[rev-vdW-DF2] the reaction Zn(C2H5)2(g) + 1/2 [RhCl(CO)2]2(g) → Rh(s) + Zn(C2H5)Cl(g) + 1/2 C2H4(g) + 1/2 C2H6(g) + 2 CO(g) (remark: this method missed its lab check, putting depositions too far uphill): electronic reaction energy = 0.64 eV, reaction free energy with each gas at 1 bar (200 °C) = -1.17 eV, reaction free energy with each gas at 1 bar (300 °C) = -1.51 eV, reaction free energy with each gas at 1 bar (400 °C) = -1.85 eV
[r2SCAN+rVV10//rev-vdW-DF2] reaction Co(Me-amd)2(g) + 2 SiH3CH3(g) → CoSi2(s) + 2 CH3NC(CH3)NCH2(g) + C2H4(g) + 5 H2(g), Me-amd: N,N'-dimethylacetamidinate (remark: this method missed its lab check, putting depositions too far uphill): electronic reaction energy = 2.47 eV, reaction free energy with each gas at 1 bar (200 °C) = -0.86 eV, reaction free energy with each gas at 1 bar (300 °C) = -1.42 eV, reaction free energy with each gas at 1 bar (400 °C) = -1.99 eV
[r2SCAN+rVV10//rev-vdW-DF2] reaction 2 CoH(PF3)4(g) + 9 Al(CH3)3(g) + 7/2 H2(g) → Co2Al9(s) + 8 PF3(g) + 18 CH3(g) + 9 CH4(g) (remark: this method missed its lab check, putting depositions too far uphill): electronic reaction energy = 25.18 eV, reaction free energy with each gas at 1 bar (200 °C) = 11.29 eV, reaction free energy with each gas at 1 bar (300 °C) = 8.67 eV, reaction free energy with each gas at 1 bar (400 °C) = 6.11 eV
[rev-vdW-DF2] reaction Ru(EtCp)2(g) + 1/3 Si3H8(g) → RuSi(s) + 2 cyclo[C(CHCH3)CHCHCHCH](g) + 7/3 H2(g) (remark: this method missed its lab check, putting depositions too far uphill): electronic reaction energy = 0.99 eV, reaction free energy with each gas at 1 bar (200 °C) = -1.43 eV, reaction free energy with each gas at 1 bar (300 °C) = -1.86 eV, reaction free energy with each gas at 1 bar (400 °C) = -2.29 eV
[r2SCAN+rVV10//rev-vdW-DF2] the reaction MoHCp(CO)3(g) + 5/2 HCHO(g) → Mo(s) + 5/2 C2H2(g) + 11/2 CO(g) + 3 H2(g) (remark: this method missed its lab check, putting depositions too far uphill): electronic reaction energy = 9.73 eV, reaction free energy with each gas at 1 bar (200 °C) = 3.77 eV, reaction free energy with each gas at 1 bar (300 °C) = 2.70 eV, reaction free energy with each gas at 1 bar (400 °C) = 1.62 eV
[r2SCAN+rVV10//rev-vdW-DF2] reaction Ru(acac)2(CO)2(g) + 4 Al(CH3)2Cl(g) + H2(g) → RuAl2(s) + 2 Al(CH3)Cl2(g) + 2 CH3CCC(CH3)O(g) + 2 CO(g) + 6 CH3(g) + 2 H2O(g), acac: acetylacetonate (remark: this method missed its lab check, putting depositions too far uphill): electronic reaction energy = 14.35 eV, reaction free energy with each gas at 1 bar (200 °C) = 7.79 eV, reaction free energy with each gas at 1 bar (300 °C) = 6.57 eV, reaction free energy with each gas at 1 bar (400 °C) = 5.35 eV
[optB88-vdW//rev-vdW-DF2] the reaction RuOF4(g) + 1/2 chd(g) → Ru(s) + 1/3 C6H6(g) + CF2O(g) + 2 HF(g), chd: 1,3-cyclohexadiene (remark: this method missed its lab check, putting depositions too far uphill): electronic reaction energy = -2.84 eV, reaction free energy with each gas at 1 bar (200 °C) = -4.09 eV, reaction free energy with each gas at 1 bar (300 °C) = -4.33 eV, reaction free energy with each gas at 1 bar (400 °C) = -4.58 eV
[optB88-vdW//rev-vdW-DF2] reaction Ta((CH3)3CN)(N(CH3)2)3(g) + 3/2 [Al(N(CH3)2)3]2(g) → Al3Ta(s) + CH3C(CH2)CH3(g) + 13/2 HN(CH3)2(g) + 9/2 CH3NCH2(g) + 2 HCN(g) + 3/2 H2(g) (remark: this method missed its lab check, putting depositions too far uphill): electronic reaction energy = 15.91 eV, reaction free energy with each gas at 1 bar (200 °C) = 4.83 eV, reaction free energy with each gas at 1 bar (300 °C) = 2.75 eV, reaction free energy with each gas at 1 bar (400 °C) = 0.68 eV
[optB88-vdW//rev-vdW-DF2] the reaction NbF5(g) + 13/4 SiH4(g) → NbSi2(s) + 5/4 SiF4(g) + 13/2 H2(g) (remark: this method missed its lab check, putting depositions too far uphill): electronic reaction energy = -3.23 eV, reaction free energy with each gas at 1 bar (200 °C) = -4.87 eV, reaction free energy with each gas at 1 bar (300 °C) = -5.18 eV, reaction free energy with each gas at 1 bar (400 °C) = -5.51 eV
[rev-vdW-DF2] reaction Ni(iPr-dad)2(g) + 6 SiH2Cl2(g) → NiSi2(s) + iPr-dad(g) + 4 SiHCl3(g) + CH3CHCH2(g) + CH2CCH2(g) + 2 HCN(g) + 6 H2(g), iPr-dad: 1,4-diisopropyl-1,4-diazabutadiene (remark: this method missed its lab check, putting depositions too far uphill): electronic reaction energy = 4.93 eV, reaction free energy with each gas at 1 bar (200 °C) = -1.45 eV, reaction free energy with each gas at 1 bar (300 °C) = -2.57 eV, reaction free energy with each gas at 1 bar (400 °C) = -3.71 eV
[rev-vdW-DF2] the reaction Ti(N(CH3)2)2Cl2(g) + 3 SiH4(g) → TiSi2(s) + 2 CH3NCH2(g) + SiCl2(g) + 7 H2(g) (remark: this method missed its lab check, putting depositions too far uphill): electronic reaction energy = 3.89 eV, reaction free energy with each gas at 1 bar (200 °C) = -0.14 eV, reaction free energy with each gas at 1 bar (300 °C) = -0.86 eV, reaction free energy with each gas at 1 bar (400 °C) = -1.60 eV
[r2SCAN+rVV10//rev-vdW-DF2] reaction 1/2 [RhCl(CO)2]2(g) + 4 SiH2Cl2(g) → RhSi(s) + 3 SiHCl3(g) + 2 CO(g) + 5/2 H2(g) (remark: this method missed its lab check, putting depositions too far uphill): electronic reaction energy = -1.08 eV, reaction free energy with each gas at 1 bar (200 °C) = -2.87 eV, reaction free energy with each gas at 1 bar (300 °C) = -3.20 eV, reaction free energy with each gas at 1 bar (400 °C) = -3.52 eV